{"compound": "SrO", "space_group": "P63/mmc", "method": "GGA-PBEsol", "band gap temperature coefficient near 300 K at fixed lattice [meV/K]": -0.453, "electronic part of the relative permittivity from the PBEsol functional": 3.90, "ε0 (PBEsol)": 20.7, "PBEsol mean polar optical phonon energy [meV]": 56, "experimental value": "SrO (Fm-3m): electronic permittivity 3.31 (square of refractive index), static permittivity 13"}